Calculated properties

compound	space group	case	functional	remark	electron band mass [m_e]
h-BN	P63/mmc	+1.6% uniaxial strain along [11-20]	rev-vdW-DF2	-	0.52
orthorhombic Nb1 O5 Ta1	#26	+3% biaxial strain in the (010) plane	r2SCAN	-	0.82
theta-Al2O3	C2/m	-2% uniaxial strain along [001]	PBEsol	-	0.37
tetragonal Br1 I1 K2	#123	-	LDA	-	0.34
hexagonal SnC (tin carbide)	#186	-	PBE	-	0.10
rhombohedral Al3 Lu1 O6	#146	-	PBE	-	0.37
B2 N1 P1	-	atomically thin sheet, -1.6% uniaxial strain along a shortest lattice vector	LAK	doubtful: the differences between the cells may be largely numerical noise or rounding	0.41
alpha-bismuth oxide	#14	-1.5% biaxial strain in the (010) plane	AM05	-	0.53
Ge3Si3N8	P-6	+3.6% biaxial strain in the (0001) plane	GLLB-SC	-	0.32
magnesium metasilicate perovskite	-	+0.75% uniaxial strain along [100]	mBJ	-	0.51
orthorhombic La1 O6 Pb2 Ta1	#25	-	rVV10	-	0.40
Na3AgH4O4	Cm	-2.25% uniaxial strain along [010], other dimensions held	PBEsol	-	0.41
orthorhombic Ba1 Hf2 O6 Sr1	#44	-	MS2	-	0.58
orthorhombic Li1 Na2 S3	#38	+2% biaxial strain in the (001) plane	PBE	-	0.37
orthorhombic Ge1 O6 Zr2	#21	-	PBEsol	-	0.71
orthorhombic N2 Nb1 Ta1	#44	-	PBE	-	0.47
tetragonal Ca1 Hf2 O6 Pb1	#123	-	PW91	doubtful	0.70
Pb3SeO6	Cmcm	-	rev-vdW-DF2	-	0.62
monoclinic Al1 B1 N4 Y2	#8	at 7.5 GPa	r2SCAN	-	0.43
hexagonal B1 Ga1 N2	#189	-	LDA	-	0.36
orthorhombic Ca3 O9 Sn2 Zr1	#65	on the lattice of Pb3ZrSn2O9	PBEsol	-	0.29
tetragonal Cu2 Ge1 Pb1 S4	#82	-	r2SCAN	-	0.49
HfGeSi4N8	Pm	-	PBE	-	0.51
La2O2Se	P-3m1	+1% uniaxial strain along [0001]	LDA	doubtful	0.82